DFT results

tetragonal C₈H₈Br₂CoN₄ (I4₁22) | r2SCAN+rVV10 and HSE06 | elastic stiffness constant C11 29.2 GPa | elastic stiffness constant C12 9.7 GPa | elastic stiffness constant C13 21.8 GPa | elastic stiffness constant C33 56.5 GPa | elastic stiffness constant C44 13.1 GPa | elastic stiffness constant C66 8.2 GPa
orthorhombic Cu₂ZnSiS₄ (Pmn2₁) | r2SCAN meta-GGA | elastic stiffness constant C11 138 GPa | elastic stiffness constant C12 65.1 GPa | elastic stiffness constant C13 50.5 GPa | elastic stiffness constant C22 136 GPa | elastic stiffness constant C23 51.4 GPa | elastic stiffness constant C33 177 GPa